DFT results

Task: estimate the GGA-PBEsol result for the (10-10) face of Sn2GeSi (space group P-3m1) (3.7 Å thick hydrogen-passivated film).
Answer: ionization potential 4.32 eV

Task: estimate the rSCAN result for the (10-10) face of Ga3As2Sb (space group P31m) (12.3 Å thin film).
Answer: ionization potential 5.06 eV

Q: What does vdW-DF-cx give for a sheet of InGaSe2 (space group P3m1) (3 layers) (remark: doubtful)?
A: The ionization potential is 5.43 eV.

Q: What does HSE06 give for the (100) surface of GeSc2Te4 (space group I-4m2) (8.7 Å film)?
A: The ionization potential is 4.94 eV.

Q: What does HSE12s give for a freestanding sheet of 4H-CdBr2 (thickness of 4 layers)?
A: The ionization potential is 8.21 eV.

Q: What does GGA-PBEsol give for the (001) face of NaLiTe (space group Pnma) (8.3 Å thin film)?
A: The ionization potential is 3.97 eV.

Q: What does GGA-PBEsol give for the (11-20) surface of In3Ga2As2Sb3 (space group R3m) (6.6 Å film)?
A: The ionization potential is 4.72 eV.

Task: estimate the r2SCAN+rVV10 result for the (001) surface of LiScF4 (space group I41/a) (12.5 Å film).
Answer: ionization potential 9.70 eV

Task: estimate the GGA-PBEsol result for a Fe dopant on a Mn site (Fe_Mn) in a sheet of Mn2NiO8 (1-in-6 replacement) (remark: doubtful).
Answer: ionization potential 7.51 eV

Task: estimate the HSE06 result for the (11-20) face of ZnHfN2 (space group R-3m) (9.9 Å thin film).
Answer: ionization potential 4.84 eV

Q: What does HISS give for the (010) face of Pb3CdSSe3 (space group Cm) (6.3 Å thin film)?
A: The ionization potential is 5.19 eV.

Q: What does r2SCAN+D3(BJ) give for the (110) surface of CsKAgSb (space group Ama2) (12.8 Å film)?
A: The ionization potential is 2.71 eV.

Task: estimate the GGA-PBEsol result for the (010) surface of BeGeN2 (space group Pna21) (5.9 Å film).
Answer: ionization potential 6.11 eV

Task: estimate the GGA-PBEsol result for a film, in (110) orientation, of Pb3SnSe4 (~12 Å slab cut parallel to the {100} planes of the cubic parent structure).
Answer: ionization potential 4.25 eV

Q: What does r2SCAN+D3(BJ) give for a freestanding sheet of YPSe4 (space group P-1) (1-layer)?
A: The ionization potential is 6.28 eV.

Task: estimate the HSE06 result for a Ni dopant on a Li site (Ni_Li) in a sheet of LiH2N (dopant: Ni, 25%) (remark: doubtful).
Answer: ionization potential 4.86 eV

Task: estimate the TASK result for the (11-20) face of Al5P2As2Sb (space group R3m) (4.0 Å thin film).
Answer: ionization potential 5.96 eV

Q: What does optB88-vdW give for a film, in (010) orientation, of OsTe2 (thickness of about 13 Å, with substitution of the outermost Te by Se)?
A: The ionization potential is 5.01 eV.

Task: estimate the r2SCAN+D3(BJ)-ATM result for the (11-20) face of LiLuTe2 (space group P-3m1) (4.2 Å thin film).
Answer: ionization potential 5.96 eV

Q: What does LDA give for the (110) face of zinc-blende BeO (10.8 Å thin film)?
A: The ionization potential is 7.52 eV.

Q: What does LDA give for a freestanding sheet of LaTlI (space group P-3m1) (1-layer)?
A: The ionization potential is 4.31 eV.

Q: What does r2SCAN+rVV10 give for the (010) surface of Ge3SSeTe (space group Cm) (4.0 Å film)?
A: The ionization potential is 5.08 eV.

Q: What does GGA-PBEsol give for the (001) face of LaScO3 (space group P21/m) (19.2 Å thin film)?
A: The ionization potential is 5.33 eV.

Q: What does r²SCAN give for the (100) face of CdHgS2 (space group Pna21) (10.8 Å thin film)?
A: The ionization potential is 5.97 eV.